DFT results

- orthorhombic BaNiO₅Yb₂ in Immm: r²SCAN+U largest local moment 1.59 Bohr magnetons, volume magnetization μ_0M 0.00 T